When HfO2 (phase not stated) is measured, the smallest direct gap is 5.9 eV. HfO2 (P42/nmc) was studied in HSE06, where its calculated Eg (direct) equals 6.45 eV.